[r2SCAN+rVV10] strontium magnesium arsenide SrMg2As2 (P-3m1), (10-11) surface: ionization potential = 3.96 eV
[the study of a defect (r2SCAN+rVV10, against HSE06's band edges)] cesium bismuth mercury selenide CsBiHgSe3 (Cmcm), Li_i: energy of formation of the defect with the Fermi energy at the gap centre, in the growth limit that favours it = 0.35 eV, interstitial E_f at E_F = E_g/2 (elemental chemical potential) = -1.57 eV
[the study of adsorption in HSE06+D4 (starting from r2SCAN's structures)] Zn2GeSe4(001) surface (I-4), slab: large: energy of adsorption of CO from the D4-corrected HSE06 hybrid functional = -0.46 eV
[HSE06] strontium silver tin sulfide SrAg2SnS4 (I222): magnetic moment = 0.00 μB per atom